Crystal, Symmetry, Functional, ΔH_f [eV atom⁻¹]
SrZn₃Ga, I4mm, PBEsol, -0.29